With DFT (r2SCAN), we obtain for a La dopant on an Al site (La$_\text{Al}$) in YAG (Y$_{3}$Al$_{5}$O$_{12}$) (on the 16a site with 6 O neighbours at a mean 1.92 Å) (remark: this charge state isn't settled) a shortest La–O bond length, q = -1 of 2.29 Å and a displacement of La from the lattice site in charge state -1 of 0.09 Å. Calculations on a La dopant on an Al site (La$_\text{Al}$) in MgAl$_{2}$O$_{4}$ spinel (No. 227) with DFT (r2SCAN) yield a shortest La–O bond length, q = +1 of 2.22 Å, a displacement of La from the lattice site in charge state +1 of 0.00 Å, a shortest La–O bond length, q = 0 of 2.29 Å and a displacement of La from the lattice site in charge state 0 of 0.02 Å.